First-principles data

At the r2SCAN meta-GGA level, HfMgO₃ in Pna2₁, #33 shows a G of 99 GPa and an elastic modulus (E) of 243 GPa.

According to r2SCAN meta-GGA, AgLiSiS₃ in C222₁, #20 has a G of 17 GPa and an elastic modulus (E) of 45 GPa.

According to r2SCAN+rVV10, InScSe₂ in R-3m, #166 has a G of 9 GPa and an elastic modulus (E) of 24 GPa.

According to r2SCAN+rVV10, ZnLaAsTe in P3m1, #156 has a G of 27 GPa and an elastic modulus (E) of 69 GPa.

According to r2SCAN+rVV10, TiIn₃Se₃S₂ in Pm, #6 has a G of 17 GPa and an elastic modulus (E) of 44 GPa.

At the r2SCAN+U level, MgV₂Si₄O₁₁HF in P1, #1 shows a G of 26 GPa and an elastic modulus (E) of 67 GPa.

According to r2SCAN+rVV10, MgRb₂Br₄ in I4/mmm, #139 has a G of 9 GPa and an elastic modulus (E) of 23 GPa.

At the r2SCAN+rVV10 level, Na₂Si₄O₉ in P-1, #2 shows a G of 24 GPa and an elastic modulus (E) of 58 GPa.

At the r2SCAN+rVV10 level, ZnAgTlSiS₄ in I-4, #82 shows a G of 14 GPa and an elastic modulus (E) of 38 GPa.

At the r2SCAN+D4 level, Hf₂Te₁₃ in C2/m, #12 shows a G of 8 GPa and an elastic modulus (E) of 22 GPa.

According to r2SCAN meta-GGA, KMg₆AlGe₃O₁₄HF in P-1, #2 has a G of 39 GPa and an elastic modulus (E) of 98 GPa.

At the r2SCAN meta-GGA level, BaNd4Os5Si15 in I4 shows a G of 64 GPa and an elastic modulus (E) of 162 GPa.

At the r2SCAN+rVV10 level, Ac₂O₂S in P-3m1, #164 shows a G of 49 GPa and an elastic modulus (E) of 125 GPa.

According to r2SCAN+rVV10, CaY14HfON15 in Imm2 has a G of 131 GPa and an elastic modulus (E) of 314 GPa.

At the r2SCAN meta-GGA level, Hf₄Mg₄Sc₈As₁₅Te in P4mm, #99 shows a G of 59 GPa and an elastic modulus (E) of 145 GPa.

At the r2SCAN meta-GGA level, Si2BAs in I-42d shows a G of 96 GPa and an elastic modulus (E) of 224 GPa.